First-principles data

Ti$_2$CN (R$\bar{3}$m) (element: Ti) was studied in PBEsol, harmonic, where its one-dimensional root mean square displacement of titanium atoms at 298 K (PBEsol) equals 0.053 Å.